* Hf1 In1 Pd2 (space group P4/mmm): r2SCAN meta-GGA lattice constant a 3.366 Å, lattice constant c 6.390 Å, density 11.61 g/cm³, mean distance to the nearest neighbour 2.831 Å, shortest distance from Pd to its first shell of neighbours 2.793 Å, longest distance from Pd to its first shell of neighbours 2.945 Å
* Fe6 Sn1 Tl1 (space group P4/mmm), on the lattice of Fe6AlSn: DFT (PBEsol) density of states within about 0.2 eV of the Fermi level 0.760 states/eV per atom, spin polarisation near the Fermi level -31.65 %, largest spin moment on one atom 2.507 μB, magnetocrystalline anisotropy (positive for an easy axis) -0.007 meV/atom, magnetocrystalline anisotropy per volume (positive for an easy axis) -0.093 MJ/m³, orbital moment of the most magnetic element 0.051 μB
* Ba2 O8 Ru3 (space group C2/m), -3.6% biaxial strain in the (001) plane: MACE-MPA-0 (machine-learned potential) energy relative to the unstrained cell 9.398 meV/atom, mean in-plane stress, positive in tension -2.602 GPa
* GdMnRuSi2 (space group I-4m2): PET-OMat-S (machine-learned potential) energy of formation -0.75 eV/atom
* Ga2 N3 Ti5 (space group R-3m): DFT (PBEsol) volume 12.0 Å³/atom
* O7 Si2 Ti2 (space group C2/m): vdW-DF-cx net moment 0.18 μB/atom
* C12H20CoN2O12 (space group C2/m), at 1 GPa: HLE16 largest spin moment on one atom 2.695 μB
* Ge1 Pt1 Zn2 (space group P6_3/mmc), -1.5% biaxial strain in the (0001) plane: PET-OMat-S (machine-learned potential) volume 16.2 Å³/atom
* Cd1 S2 Zn1 (space group P-4m2), +1.6% biaxial strain in the (110) plane: vdW-DF-cx energy relative to the unstrained cell 2.005 meV/atom, mean in-plane stress, positive in tension 0.886 GPa
* O4 Ti1 W1 (space group I4_1md): revTPSS computed band gap 0.00 eV
* RbZn2I5 (space group C2): SevenNet-l3i5 (machine-learned potential) (remark: without LO-TO splitting) top optical phonon 194 cm-1
* Cs2 F5 Ni1 (space group P4/mmm): DFT (PBEsol) volume 20.4 Å³/atom
* Hf2 Ru1 V1 (space group P4/mmm): r2SCAN+SOC (remark: not the ground state) density of states within about 0.2 eV of the Fermi level 0.540 states/eV per atom, largest spin moment on one atom 2.047 μB, largest orbital moment on one atom, in size 0.092 μB
* Ag1 Pd1 Pt1 Zn1 (space group I4/mmm): vdW-DF2 density of states within about 0.2 eV of the Fermi level 0.319 states/eV per atom
* Cu1 Mn4 Pt3 (space group I4/mmm), at 15 GPa: rVV10 density of states within about 0.2 eV of the Fermi level 1.121 states/eV per atom, spin polarisation near the Fermi level 25.67 %, largest spin moment on one atom 2.303 μB
* Bi2LaInO6 (space group R3): WC (remark: doubtful: it includes the strain energy of another functional's geometry) energy of formation -1.84 eV/atom